{"compound": "the reaction MoO2(acac)2* + O* → MoO2(CH3C(O)CHC(CH2)O)(acac)* + OH* on Mo(111)", "system": "acac: acetylacetonate", "method": "harmonic transition-state theory on optB88-vdW//rev-vdW-DF2", "remark": "the same calculation in rev-vdW-DF2 missed its lab check on barriers", "log10 of the forward rate coefficient in s⁻¹ per surface site at 200 °C, for unit coverages of the reactants": 5.8, "log10 of the forward rate coefficient in s⁻¹ per surface site at 300 °C, for unit coverages of the reactants": 7.0, "log10 of the forward rate coefficient in s⁻¹ per surface site at 400 °C, for unit coverages of the reactants": 7.9, "log10 of the reverse rate constant in s⁻¹ at 300 °C, per site at unit coverages": 1.6}
{"compound": "the gas-phase reaction As(iPr)Cl2 → AsCl2 + iPr", "method": "a collision-limit estimate on PBE0-D3(BJ)", "remark": "not checked against measurements", "log10 k∞ (s⁻¹), upper bound, 200 °C": -6.2, "log10 k∞ (s⁻¹), upper bound, 300 °C": -1.7, "log10 k∞ (s⁻¹), upper bound, 400 °C": 1.4}
{"compound": "amorphous In-Ga-Zn oxide (In:Ga:Zn = 2:2:1)", "system": "O atom (bonded to 2 In, 1 Ga and 1 Zn at 1.96 to 2.19 Å), defect-free, quenched sample 5", "method": "LAK on r2SCAN geometries", "remark": "such values missed their lab check; a learned potential made the glass", "C_Q(¹⁷O) [MHz]": 4.42}
{"compound": "the (10-12)[1-210] symmetric tilt grain boundary in hcp Ru", "system": "pulled along its normal at 0 K with the lateral lattice held, 32-site bicrystal 2.7 Å across at its narrowest with boundaries 13 Å apart, 450 eV cutoff, strain counted from the clean bicrystal's length", "method": "DFT (r2SCAN)", "remark": "not fully relaxed", "radius of the largest empty sphere between nuclei at 15% strain [angstrom]": 2.8, "largest lateral slip between neighbouring atoms (at 15% strain) [Å]": 1.1}
{"compound": "a single Au adatom on W(110)", "method": "DFT (PBEsol)", "remark": "the same calculation in r2SCAN+rVV10 missed its lab check on metal adatoms", "energy of adsorption from the free atom (negative for stable adsorption) [eV]": -4.143}
{"compound": "NH3 on an amorphous SiO2 film surface with [OH] = 4.1 nm⁻²", "system": "adsorbed as the whole molecule, 0.69 per square nanometre", "method": "r2SCAN+rVV10", "remark": "one small patch, and a learned potential made the glass; the surface is metastable, as it has a lower form", "length of the shortest O-H···N H-bond, measured from the surface H atom to the acceptor [angstrom]": 1.58, "largest change in N-H bond length on adsorption [angstrom]": 0.005}
{"compound": "a-HfO2 with 6.7 F/nm²", "system": "reaction aniline → NHPh* + H* (by N-H scission), 1.19 nm² supercell, gas pressure 10 Pa", "method": "transition-state theory on ωB97M-V//r2SCAN+rVV10", "remark": "r2SCAN+rVV10 missed its lab check on sticking probabilities; one patch of a glass that a learned potential made; the slab has a lower form; with estimated vibrations", "log10 of the reverse rate constant in s⁻¹ at 250 °C": 11.1}
{"compound": "an isolated pair of neutral Ar and Au atoms", "system": "lowest electronic state found, head-on collision, by centre-of-mass energy", "method": "scalar-relativistic LDA", "remark": "not checked against measurements", "distance of closest approach at 1 eV [angstrom]": 2.061, "distance of closest approach at 3 eV [angstrom]": 1.859, "distance of closest approach at 10 eV [angstrom]": 1.610, "distance of closest approach at 30 eV [angstrom]": 1.366, "distance of closest approach at 100 eV [angstrom]": 1.087, "distance of closest approach at 300 eV [angstrom]": 0.851}
{"compound": "β-trisilicon tetranitride", "system": "Ge_{Si}-H_{i} pair, charge state +1", "method": "DFT (r2SCAN)", "remark": "such values missed their lab check; the frozen core may make Si's shifts 10 to 20% too large", "initial-state Si 2p core-level binding-energy shift relative to the perfect crystal (single atom 2.5 Å from the defect center, lower value of the 2 inequivalent sites at that distance) [eV]": 0.59, "initial-state ΔEB(Si 2p) w.r.t. perfect crystal (avg. of 2 atoms at r = 2.5 Å from defect center, higher-valued of 2 site types at this r) [eV]": 0.89, "initial-state EB(defective) − EB(pristine) for Si 2p, averaged over 2 atoms 3.3 Å from the defect center [eV]": 0.66, "initial-state Si 2p core-level binding energy shift relative to the pristine crystal for an atom 3.6 Å from the defect center [eV]": 0.42}
{"compound": "hydroxylated m-ZrO2(-111) with 4.5 bridging OH groups per nm²", "system": "reaction O-Zr(NMe2)3* + O3 → O-Zr(NMe2)2(NMeCH2-OOOH)* (oxidant's insertion; following O-H* + Zr(NMe2)4 → O-Zr(NMe2)3* + HNMe2; the grafted Zr is bonded to two O of the surface), in-plane supercell area 1.33 nm²", "method": "ωB97M-V//r2SCAN+rVV10", "remark": "not checked against measurements", "product energy referenced to the separated reactants [eV]": -2.47, "ΔE_rxn from the separated reactants to the product, at the most favourable site found [eV]": -2.85}
{"compound": "gas-phase dissociative electron attachment e⁻ + RhMe(CO)3 → Rh(CO)3⁻ + CH3", "method": "ωB97M-V//ωB97X-D3(BJ)", "remark": "not checked against measurements", "0 K thermochemical limit for the reaction [eV]": 0.26}
{"compound": "amorphous In-Zn oxide (In:Zn = 1:5)", "system": "O atom (bonded to 1 In and 3 Zn at 1.91 to 2.16 Å), defect-free, quenched sample 1", "method": "HSE06 on r2SCAN geometries", "remark": "such values missed their lab check; a learned potential made the glass", "C_Q(¹⁷O) [MHz]": 2.63}
{"compound": "aqueous-phase hydrolysis of the Si-O linkage by H3O⁺ in the Si(CH3)2(OH)-OSiH3 cluster representing a low-κ organosilicate dielectric", "system": "1 M etchant, 3 more waters treated explicitly, associative channel", "method": "r2SCAN-D4/SMD//B3LYP-D4", "remark": "this method missed its lab check; probably too high, as the hydronium must stay beside the bond", "free energy of activation ΔG_act (25 °C, max. rise from reactants or any prior minimum) [kJ mol⁻¹]": 100.5, "log10 of the reaction rate per bond in 1/s from the Eyring equation at 25 °C with 1 M etchant": -4.8}
{"compound": "CH3CCH adsorbed on the (010) surface of ScSi with mixed Sc/Si termination (lattice parameters c < a < b)", "method": "r2SCAN+rVV10//rev-vdW-DF2", "remark": "the same calculation in rev-vdW-DF2 missed its lab check on binding energies", "Gibbs free energy change on adsorption (harmonic) at 200 °C and 10 Pa [eV]": -0.59, "Gibbs free energy change on adsorption (harmonic) at 300 °C and 10 Pa [eV]": -0.32, "Gibbs free energy change on adsorption (harmonic) at 400 °C and 10 Pa [eV]": -0.06}
{"compound": "F atom loss from gaseous GaF3 to form GaF2", "method": "r2SCAN-D4//ωB97X-D3(BJ)", "remark": "not checked against measurements", "BDE at 0 K [eV]": 5.03}
{"compound": "Co_Ru substitution at the Σ3 (112)[1-10] STGB in CsCl-type RuAl", "system": "solute coverage 2.29 atoms/nm²", "method": "LDA + Landauer transport", "remark": "the same calculation in r2SCAN missed its lab check on pure metals' clean boundaries; what a magnetic solute adds depends strongly on the functional; the functionals differ on the solute's moment; may not be converged", "impurity-induced excess boundary resistance (resistance × area) [fΩ m²]": 0.14, "specific resistance [fΩ m²]": 0.758, "mean electron reflectance [%]": 50.9, "Landauer G/A [×10¹⁵ S/m²]": 0.6717}
{"compound": "polar orthorhombic (space group No. 29) ZrO2 co-substituted with Al (3.12% of cation sites) and Gd (3.12% of cation sites) plus compensating O-site vacancies (1.56% of O sites)", "system": "stress-free, single Zr30AlGdO63 special quasirandom structure, lowest-barrier path found without constraints for polarization reversal in 32 formula units", "method": "DFT (r2SCAN)", "remark": "not checked against measurements", "ferroelectric switching barrier [meV per formula unit]": 13.4}
{"compound": "Pd5ZnSe", "space_group": "P4/mmm", "system": "r2SCAN structure", "method": "r2SCAN with spin–orbit coupling + Boltzmann transport with a constant mean free path", "remark": "not checked against measurements", "transverse Lorentz-force magnetoresistance Δρ/ρ (mean over three axes, B × MFP = 100 T nm) [%]": 1.9, "transverse Lorentz-force magnetoresistance Δρ/ρ (mean over three axes, B × MFP = 1000 T nm) [%]": 56, "longitudinal orbital magnetoresistance Δρ/ρ at Bℓ = 100 T nm, averaged over three axes [%]": 0.69, "longitudinal orbital magnetoresistance Δρ/ρ at Bℓ = 1000 T nm, averaged over three axes [%]": 16}
{"compound": "Si dangling bond (Ge, O, Si back bonds) near the interface in HfO2/SiO2/Si0.75Ge0.25(001) strained to match Si", "system": "0.6 Å into the Si0.75Ge0.25 from interface 1, the upper (001) face of Si0.75Ge0.25 against SiO2, total charge 0, reaction: Si• + HCl → Si-Cl + H", "method": "hybrid DFT (HSE06)", "remark": "one path at one site in one model; the molecule starts bonded to another atom; the released atom ends up bonded, not free; an end point may not be fully relaxed; the products have a lower arrangement; not checked against measurements", "reaction energy, ΔE [eV]": 0.66}
{"compound": "a regular Al-O bond near the interface of amorphous Al2O3 on amorphous InGaZn4O7", "system": "2.9 Å into the amorphous Al2O3 from interface 1, total charge 0, reaction: Al-O + H2 → Al-H + H-O", "method": "DFT (r2SCAN)", "remark": "one path at one site in one model; not checked against measurements", "backward barrier [eV]": 0.13}
{"compound": "Sc3P", "space_group": "#62", "system": "geometry optimized at the r²SCAN level, axis convention c < a < b", "method": "LAK", "a-axis ρ₀λ figure of merit in the constant-mean-free-path approximation [×10⁻¹⁶ Ω m²]": 82.0, "product of bulk resistivity and electron mean free path for current along b, with constant mean free path [×10⁻¹⁶ Ω m²]": 42.1, "(ρ₀λ)_c, constant mean free path [×10⁻¹⁶ Ω m²]": 89.6, "resistivity scaling figure of merit ρλ (constant-λ approximation, from orientation-averaged σ) [×10⁻¹⁶ Ω m²]": 63.6}
{"compound": "gaseous Si(SiCl3)Cl2", "system": "name: dichloro(trichlorosilyl)silicon", "method": "ωB97M-V//ωB97X-D3(BJ)", "proportion of Si 3p character in the extra electron's orbital in the optimised anion structure [%]": 42, "proportion of Cl 3p character in the extra electron's orbital in the optimised anion structure [%]": 28, "proportion of Si 3s character in the extra electron's orbital in the optimised anion structure [%]": 25, "proportion of the added electron's orbital lying outside the occupied shells of the free atoms at the optimized anion geometry [%]": 4, "r_rms (added-electron orbital, anion at its optimized geometry) [angstrom]": 2.1}
{"compound": "gaseous SiF2I", "system": "name: difluoroiodosilyl radical", "method": "ωB97M-V without VV10//ωB97X-D3(BJ)", "remark": "not checked against measurements", "mean static electronic polarizability ⟨α⟩ [Å^3]": 9.32}
{"compound": "glassy In2O3", "system": "O atom (bonded to 4 In; 2.79 Å from the defect) at interstitial H (charge +1; as a hydroxyl; nearest metals In at 2.5 Å, In at 2.6 Å, In at 2.7 Å, In at 2.7 Å and In at 2.7 Å)", "method": "DFT (r2SCAN)", "remark": "such values missed their lab check; a learned potential made the glass; the sign means little, as η is near 1", "C_Q(¹⁷O) [MHz]": 1.92, "quadrupolar asymmetry parameter ηQ": 0.98}
{"compound": "PdLi", "space_group": "#187", "method": "LAK", "remark": "not checked against measurements", "AFS (sum of spin-up and spin-down) [Å⁻²]": 25.0, "average Fermi velocity [×10⁵ m/s]": 9.90, "Fermi-level DOS per atom [states/(eV atom)]": 0.222}
{"compound": "the gas-phase dissociative ionization e⁻ + Sn(NH2)4 → Sn(NH2)3 + NH2⁺ + 2 e⁻", "method": "B2GP-PLYP-D3(BJ)//ωB97X-D3(BJ)", "remark": "not checked against measurements", "0 K thermochemical limit for the reaction [eV]": 14.17}
{"compound": "gas-phase reaction Ti(CH3)2Cp2 → Ti(CH2)Cp2 + CH4", "method": "CCSD(T)//PBE0-D3(BJ)", "remark": "not checked against measurements", "reaction enthalpy at 298 K [kJ mol⁻¹]": 74.2}
{"compound": "Ir (iridium)", "space_group": "#225", "system": "constant hydrostatic P = 8 GPa, tension ∥ [100], other σij relaxed, σ and ε referenced to the state under P alone", "method": "DFT (r2SCAN)", "remark": "past the first instability in r2SCAN", "minimum Ir–Ir distance at maximum stress among atoms that are neighbors in the unstrained crystal [angstrom]": 2.56, "longest Ir–Ir bond length at peak stress (bonds as defined in the unstrained crystal) [angstrom]": 2.99}
{"compound": "Rh5Y", "space_group": "#191", "system": "r2SCAN-optimized geometry", "method": "LAK + Boltzmann transport with a constant mean free path", "remark": "not checked against measurements", "transverse Lorentz-force magnetoresistance Δρ/ρ (mean over three axes, B × MFP = 100 T nm) [%]": 3.6, "transverse Lorentz-force magnetoresistance Δρ/ρ (mean over three axes, B × MFP = 1000 T nm) [%]": 64, "longitudinal orbital magnetoresistance Δρ/ρ at Bℓ = 100 T nm, averaged over three axes [%]": 1.8, "longitudinal orbital magnetoresistance Δρ/ρ at Bℓ = 1000 T nm, averaged over three axes [%]": 23}
{"compound": "P4mm PbTiO3(001) slab between two SrO-terminated SrRuO3(001) electrodes held at the same potential", "system": "25 cation planes thick, ending in TiO2, cubic perovskite SrRuO3 strained to fit the film, abrupt single-domain model, planes counted from the interface that the polarization points away from", "method": "r2SCAN+rVV10", "remark": "not checked against measurements", "out-of-plane polar cation–anion displacement δz in cation plane 1 [angstrom]": 0.24, "out-of-plane polar cation–anion displacement δz in cation plane 2 [angstrom]": 0.27, "out-of-plane polar cation–anion displacement δz in cation plane 3 [angstrom]": 0.23, "out-of-plane polar cation–anion displacement δz in cation plane 4 [angstrom]": 0.28, "out-of-plane polar cation–anion displacement δz in cation plane 5 [angstrom]": 0.22, "out-of-plane polar cation–anion displacement δz in cation plane 6 [angstrom]": 0.28}
{"compound": "2H-molybdenum(IV) selenide", "system": "Cl_{Se} center", "method": "r2SCAN+rVV10 with HSE06 band edges", "remark": "this method missed its lab check", "most positive thermodynamically stable charge state [e]": 1}
{"compound": "SrTiO3 crystallized in a perovskite lattice", "system": "(110) film at +3% biaxial strain, space group Cc, pseudocubic axes a ≤ b, single domain at 0 K and fixed strain", "method": "DFT (LDA)", "remark": "the same calculation in r2SCAN+rVV10 missed its lab check; the cell is polar, so this may be a frozen ferroelectric's response; omits the quantum motion that keeps real SrTiO3 non-polar", "directionally averaged static relative permittivity εr": 114, "zero-frequency dielectric constant for E ⊥ film plane": 106, "static relative permittivity along the a axis": 133, "total (electronic + ionic) dielectric constant along b": 133, "total (ionic + electronic) dielectric constant in the c direction": 74.9}